DFT results

RaAg2Tl (space group Cmcm) | r²SCAN | net magnetic moment 0.0 μB/atom